Computed values

formula & case & functional & remark & ferroelectric modulation of the two-interface mean electron barrier (P↑ minus P↓) [eV] \\
\hline
short-circuited VN(001)/BaTiO3(001)/VN(001) heterostructure with BaTiO3 in the tetragonal P4mm phase & 16 cation planes, TiO2-terminated bottom and BaO-terminated top, rock-salt VN electrodes strained to the film, abrupt single-domain model & LDA on r2SCAN+rVV10 geometries & not checked against measurements; carriers spilled into the film in r2SCAN+rVV10, so barriers and fields reflect a pinned band edge, not the interface & 0.14 \\